Calculated properties

Q: What does EAM (force field) give for Ag5Cu (P4/mmm)?
A: The bulk elastic modulus is 110 GPa.

Q: What does DFT-PBEsol give for ordered ZnTa$_{1.5}$Nb$_{0.5}$N$_4$ (#166)?
A: The bulk elastic modulus is 220 GPa.

Task: estimate the DFT-PBEsol result for HfTiIr4Ga2 (Cmmm).
Answer: bulk elastic modulus 246 GPa

Q: What does DFT-r2SCAN give for MgGaAlSeS$_2$Te (#1)?
A: The bulk elastic modulus is 40 GPa.

Task: estimate the DFT-PBEsol result for Zr$_2$N$_2$Te (#194).
Answer: bulk elastic modulus 142 GPa

Task: estimate the MACE-MPA-0 (machine-learned potential) result for ordered Cu$_6$In$_{0.5}$Ga$_{0.5}$Sn (#187).
Answer: bulk elastic modulus 112 GPa

Q: What does PET-OMat-S (machine-learned potential) give for ordered Cd$_{0.6}$Zn$_{0.4}$Se$_{0.6}$S$_{0.4}$ (#8)?
A: The bulk elastic modulus is 51 GPa.

Task: estimate the PET-OMat-S (machine-learned potential) result for Au3Cu7 (C2/m).
Answer: bulk elastic modulus 140 GPa

Task: estimate the PET-MAD-S 1.6 (machine-learned potential) result for SrMgPt$_2$Zn (#119).
Answer: bulk elastic modulus 81 GPa

Q: What does PET-MAD-S 1.6 (machine-learned potential) give for Hf$_3$Au$_2$CuAl$_3$ (#189)?
A: The bulk elastic modulus is 143 GPa.

Task: estimate the EAM (force field) result for Ti$_4$Cu$_3$ (#191).
Answer: bulk elastic modulus 107 GPa

Task: estimate the DFT-PBEsol result for CaAl$_2$Te$_4$ (#97).
Answer: bulk elastic modulus 31 GPa

Q: What does PET-OMAD-S (machine-learned potential) give for ordered CaGa$_{1.5}$Al$_{0.5}$ (#8)?
A: The bulk elastic modulus is 51 GPa.

Q: What does MACE-MPA-0 (machine-learned potential) give for half-Heusler TiNiGe (F-43m)?
A: The bulk elastic modulus is 139 GPa.

Q: What does rev-vdW-DF2 give for HfTe (#129)?
A: The bulk elastic modulus is 51 GPa.

Task: estimate the DFT-PBEsol result for CrCoPt$_2$ (#123) (remark: doubtful).
Answer: bulk elastic modulus 241 GPa